First-principles data

[HSE] amorphous Al2O3 on amorphous In3GaZn2O8, O atom (bonded to 1 Zn at 1.95 Å and 2 In at 2.05 to 2.19 Å; 2.8 Å from the defect's centre; 6.5 Å into the amorphous In3GaZn2O8 from the other interface) at Al on In's site with added H (charge +1; 6.9 Å into the amorphous In3GaZn2O8 from the interface) in a stack (remark: one small model of the interface): intrinsic-atomic-orbital (IAO) charge of O (ground state) = -0.97 e
[HSE] N-vacancy–2F complex near the interface of an Al₂SiO₅ overlayer on GaN(0001), d = 1.5 Å into GaN, interface 1: Ga-polar GaN(0001)/Al₂SiO₅ (remark: one site in one model; the defect moves or rebonds away from this site; includes a wider rearrangement of the stack; not checked against measurements): passivation reaction energy (negative if exothermic) exchanging atoms with F2 molecules (Fermi level at mid-gap of GaN) = -5.53 eV, passivation reaction energy (negative if exothermic) from 2 HF, releasing H2 (Fermi level at mid-gap of GaN) = 0.28 eV
[rev-vdW-DF2] atomic H adsorbed on Al/Ni-terminated NiAl(110) precovered with 1.2 iPr-dad per nm², 1.64 nm² cell, iPr-dad: 1,4-diisopropyl-1,4-diazabutadiene: net Bader charge on the adsorbate = -0.41 e, work function change on adsorption = -0.01 eV, highest harmonic wavenumber of the adsorbate = 1089 cm-1
[rev-vdW-DF2 on r2SCAN+rVV10 geometries] single Xe atom on suspended graphene containing a hexavacancy (one C6 ring removed) (remark: r2SCAN+rVV10 missed its lab check on the few such cases measured; partly strain, at r2SCAN+rVV10's lattice constant): energy relative to the free gas (at the transition state for passing through) = 0.16 eV, barrier to pass through the sheet from its physisorption well = 0.32 eV
[PBEsol on HSE06 geometries] baddeleyite-type HfO₂, substitutional tin on the hafnium site paired with substitutional calcium on the hafnium site, charge -1, spin 1/2, about C1 symmetry, nucleus: O with 1 O at 2.16 Å and 3 Hf at 2.16 to 2.18 Å, 2.16 Å from the atom with the most spin (remark: this charge is never the stable one): isotropic ¹⁷O hyperfine coupling a = -47.6 MHz, axial ¹⁷O hyperfine coupling b (A∥ = a + 2b) = -69.9 MHz, quadrupole coupling eQVzz/h of ¹⁷O = -6.44 MHz, net spin on the atom (in its Voronoi cell) = 0.442 electrons
[r2SCAN + T-matrix and Boltzmann transport] InN, substitutional tantalum on the indium site, defect charge +2, conc. 1E20 cm-3, temp. 300 K, relaxation-time approx., w/o free-carrier scattering (remark: this method missed its lab check on dopants that give free carriers; the defect's scattering is probably a little low): phonon frequency (below which 50% of the heat is carried) = 1.9 THz, phonon mean free path (below which 50% of the heat is carried) = 290 nm
[PBEsol on r2SCAN geometries] Ru(0001), with a quarter layer of O in hcp hollows (2×2), recoil ejection of Ru from the surface, Ru kicked along the outward surface normal, bonded by 9 Ru-Ru bonds, 1.23 Å beneath the topmost atom, 1.01 nm² supercell, T = 0 K (remark: the same calculation in r2SCAN missed its lab check on differences between elements' cohesive energies): frozen-atom removal energy (to take neutral Ru far away with every atom frozen) = 9.14 eV
[rev-vdW-DF2] α-cristobalite SiO2(101) with 4.9 single silanols per nm², band of the scissor of SiH2 bonded to Cl and O (one mode per cell) at the reacting site after the step O-SiMe3* + SiH2Cl2 → O-SiH2Cl* + SiMe3Cl (earlier: SiMe3(NMe2) binds at O-H and loses NMe2 as HNMe2), 1.6 nm² cell (remark: not checked against measurements; the product may have lower forms): infrared intensity (per cell, field normal to the surface) = 33 km/mol
[HSE06 ΔSCF] SiO2 on Si(001) (model 3), Si atom (bonded to 1 H at 1.47 Å and 3 Si at 2.32 to 2.33 Å; bonded to the added H; 2.1 Å into the Si from the interface) at a Si vacancy with added 4 H (charge 0; 3.4 Å into the Si from the interface) in a stack (remark: atoms' shifts narrowly missed their lab check; one small model of the interface; the frozen core made Si's shifts 12% too large in test molecules): core-level Si 2p binding-energy shift (relative to the mean line inside the Si without the defect) = -0.19 eV
[HSE06 on r2SCAN geometries] amorphous indium gallium zinc oxide with an atomic ratio of In:Ga:Zn = 1:1:4, Zn atom (bonded to 4 O; 3.60 Å from the defect) at interstitial H (charge +1; as a hydroxyl; nearest metals Zn at 2.4 Å, Zn at 2.4 Å, Zn at 2.5 Å, Zn at 2.7 Å and In at 2.7 Å) (remark: such values missed their lab check; a learned potential made the glass; the sign means little, as η is near 1): quadrupole coupling C_Q of ⁶⁷Zn = -15.2 MHz
[HSE06-D3(BJ)//r2SCAN+rVV10] LaF₃ (0001) surface, ligand transfer F* + SiHCl3 → Cl* + SiHFCl2, which hands Cl to a top La atom (originally bonded to 9 F), cell area 1.33 nm² (remark: not checked against measurements; other bonds change too): adsorption energy before reaction (negative if bound) = -0.88 eV, reaction energy (from the separated reactants to the separated products) = -0.68 eV, reaction energy (from the separated reactants to the adsorbed products, before desorption) = -1.23 eV, desorption energy of the gaseous product = 0.55 eV
[r²SCAN] indium zinc oxide (amorphous, 1 In per 3 Zn), In atom (with a share of the trapped electrons; neighbours O at 2.12, 2.15, 2.17 and 2.33 Å; nearest metal In at 2.86 Å; 2.04 Å from the defect) at an O vacancy (charge 0; the missing O was bonded to 3 In and 1 Zn; nearest metals In at 1.8 Å, In at 2.0 Å, Zn at 2.5 Å, In at 2.7 Å and In at 3.5 Å) (remark: such values missed their lab check, which had only other elements; a learned potential made the glass; it may ionize in a larger cell): quadrupole coupling C_Q of ¹¹⁵In = -260 MHz, field-gradient asymmetry η = 0.79
[rev-vdW-DF2//r2SCAN+rVV10] initially bare Pd(100), after adsorbing 6.6 Cl per nm², 1.21 nm² cell (remark: its electronic state is in doubt; r2SCAN+rVV10 missed its lab check on level shifts; r2SCAN+rVV10's magnetism here may be an artefact): work function = 5.71 eV, change in work function from the unmodified surface = 0.33 eV
[r2SCAN+rVV10] CaMgSi₂O₆ glass, one Ar atom, at one cell's bottleneck, in a ring of 1 Ca, 2 Mg, 3 Si and 6 O atoms, centred 1.12 Å from the nearest atom of the undisturbed glass, closest contact Ar to O 2.60 Å, at the transition state (remark: a learned potential made the glass; bonds of the glass change): harmonic wavenumber of the guest with the glass held still (highest mode) = 240 cm-1, harmonic wavenumber of the guest with the glass held still (2nd highest mode) = 190 cm-1
[HSE06 on r2SCAN+rVV10 geometries] Ba-doped tetragonal (P42/nmc) Hf₀.₂₅Zr₀.₇₅O₂ with Ba on 3.12% of cation sites and compensating vacancies on 1.56% of O sites, zero external stress, random alloy modelled by one Zr₂₄Hf₇BaO₆₃ SQS (remark: the same calculation in r2SCAN+rVV10 missed its lab check): energy relative to the polar Pca21 phase = 29.8 meV per formula unit
[r2SCAN+rVV10] one Nb atom on free-standing monolayer InSe with one Se vacancy in the upper face, at its deepest site: height above the sheet's mid-plane = 0.14 Å, Bader charge of Nb = 0.78 e, Hirshfeld moment of Nb = 0.82 μB, net spin moment = 1 μB, shortest Nb-Se distance = 2.64 Å, shortest Nb-In distance = 2.78 Å